Simulation summary

We ran r2SCAN+rVV10//rev-vdW-DF2 on the dissociation of adsorbed Si2H6 into adsorbed SiH3SiH2 and H on Cl-precovered Rh(211) (5.6 Cl atoms per nm²) (1.07 nm² cell) (remark: the same calculation in rev-vdW-DF2 missed its lab check on clean surfaces' barriers; the saddle has no imaginary mode on a rigid slab; the saddle is mainly another motion than the bond's breaking; the slab's lower magnetic state isn't used) and found that its saddle-point energy with respect to the gaseous reactant is -0.29 eV. When NiCl2(ad) → NiCl(ad) + Cl(ad) on Al/Ni-terminated NiAl(110) precovered with CH3 at 7.5 × 10¹⁴ cm⁻² (0.94 nm² cell) is calculated with RPBE//rev-vdW-DF2 (remark: the layer has a lower arrangement that the search missed; the saddle has no imaginary mode on a rigid slab; the layer rearranges into a higher form than its reference, and a lower one may exist; the barrier may be too low, as DFT didn't follow the whole path), the saddle-point energy with respect to the gaseous reactant is -0.19 eV and the transition-state destabilization relative to the clean surface, both energies referenced to the gas (positive = less stable) is 1.44 eV. When the reaction TiCpCl3* → TiCpCl2* + Cl* on Al-terminated γ-TiAl(110) precovered with 3.7 CH3CH(CH2)CH3 per nm² (1.37 nm² cell) is calculated with r2SCAN+rVV10//rev-vdW-DF2 (remark: the same calculation in rev-vdW-DF2 missed its lab check on clean surfaces' barriers; the barrier may be too high, as the path starts above the reactants' lowest state; the surface itself rearranges; the energy of spin polarization is rev-vdW-DF2's; the layer rearranges into a higher form than its reference, and a lower one may exist; may include a further rebuilding of the surface; the slab's lower magnetic state isn't used), the saddle-point energy with respect to the gaseous reactant is 0.17 eV. When the reaction HCOOH* → HCOO* + H* on Ir(111) precovered with 1.9 hfac per nm² (1.61 nm² cell, hfac: hexafluoroacetylacetonate) is calculated with rev-vdW-DF2 (remark: this method missed its lab check on clean surfaces' barriers; any barrier to entering the layer is left out), the saddle-point energy with respect to the gaseous reactant is -0.27 eV. We ran r2SCAN+rVV10//rev-vdW-DF2 on the reaction Si3H8* → SiH3SiHSiH3* + H* on Si-terminated TaSi2(10-12) precovered with 3.9 N(CH3)2 per nm² (1.53 nm² cell) (remark: the same calculation in rev-vdW-DF2 missed its lab check on clean surfaces' barriers; the saddle has no imaginary mode on a rigid slab; the layer rearranges into a higher form than its reference, and a lower one may exist; the saddle is mainly another motion than the bond's breaking) and found that its saddle-point energy with respect to the gaseous reactant is 0.28 eV. When the dissociation of adsorbed N2H4 into adsorbed NH2NH and H on F-precovered Mo(321) (10.8 F atoms per nm²) (1.11 nm² cell) is calculated with RPBE//rev-vdW-DF2 (remark: any barrier to entering the layer is left out), the saddle-point energy with respect to the gaseous reactant is 0.61 eV. When the reaction Pt(CH2CHCH2)2* → Pt(CH2CHCH2)* + CH2CHCH2* on Si-terminated PtSi(011) (axes b < a < c) precovered with 15.8 Si per nm² (1.58 nm² cell) is calculated with RPBE//rev-vdW-DF2 (remark: the barrier may be far too high, as the path may not begin at the reactant's lowest pose; the surface itself rearranges; the search may have missed a lower arrangement of the layer), the saddle-point energy with respect to the gaseous reactant is -0.73 eV. We ran rev-vdW-DF2 on the reaction AlCl3* → AlCl2* + Cl* on Al/Sc-terminated Al3Sc(111) precovered with 3.0 (Cp) per nm² (2.03 nm² cell) (remark: this method missed its lab check on clean surfaces' barriers; the saddle has no imaginary mode on a rigid slab; the surface itself rearranges; may include a further rebuilding of the surface) and found that its saddle-point energy with respect to the gaseous reactant is -1.11 eV.